First-principles data

CdBeS2 [#122] / r²SCAN+rVV10 / formation enthalpy: -0.98 eV/atom
LiGaGe2Si5As2 [#11] / r²SCAN+rVV10 / formation enthalpy: -0.17 eV/atom
Na3SnBi2 [#63] / r²SCAN+rVV10 / formation enthalpy: -0.32 eV/atom
HgGa2Si6Se2 [#166] / r²SCAN+rVV10 / formation enthalpy: -0.22 eV/atom
La4RuN5 [Immm] / r²SCAN+rVV10 / formation enthalpy: -1.34 eV/atom
TeS2 [#166] / r²SCAN+rVV10 / formation enthalpy: 0.09 eV/atom
Cu2ZnNiO4 [#91] / HSEsol / formation enthalpy: -1.08 eV/atom
AlSnNbO6 [#102] / SCAN / formation enthalpy: -2.64 eV/atom